Computed values

diffusion of the pair of substitutional S and a vacancy on Si sites along the coincidence interface of tetragonal MoSi2(110) with β-Si3N4(0001), matched at 3:1 surface cells, rotated by 29.9°, Si3N4 strained by 3.1% and 2.8% | GGA-PBEsol (remark: the same calculation in r2SCAN missed its lab check; an idealized interface) | E_seg relative to the same defect in bulk MoSi2 (negative = bound) -1.34 eV